Computed values

Q: What does HSEsol give for a two-dimensional structure of ε-MoO3 (2 layers thick)?
A: The ionization potential is 9.6 eV.
When MoO3 (Pnma) is measured, the ionisation energy is 9.5 eV.

Task: estimate the DFT-r2SCAN result for MnFePdSi (manganese iron palladium silicide) [F-43m, No. 216].
Answer: magnetic moment 1.3 μB/atom

Q: What does MACE-MPA-0+D3(BJ) (machine-learned potential) give for a P_S center (site 2 of 4) in ordered W0.75Mo0.25S2 [P-6m2, No. 187] (substitution level 1/24)?
A: The substitution energy is 1.6 eV.

Task: estimate the DFT-PBE result for a (100)-oriented slab of Pd2Ni3 intermetallic (approximately 7 Å thick, {211} in cubic notation).
Answer: magnetic moment 0.6 μB/atom

Task: estimate the DFT-PBE result for the (010) surface of GaAl2PAs2 [Imm2, No. 44] (slab thickness = 6.0 Å).
Answer: electron affinity 4.9 eV

Task: estimate the rVV10 result for a neutral In vacancy in Ge2InSbTe5 [P3m1] (36-atom cell, from the pure elements) (remark: doubtful).
Answer: formation energy 1.1 eV

Task: estimate the DFT-r2SCAN result for the (100) surface of ordered Si0.5Ge0.5 [Pnma, No. 62] (9.8 Å thick hydrogen-passivated film).
Answer: electron affinity 3.7 eV

Task: estimate the r2SCAN+rVV10 result for a Sb_Sn center in ordered Sn0.125Si0.375Ge0.5 [P-43m, No. 215] (substitution level 1/4).
Answer: substitution energy 0.7 eV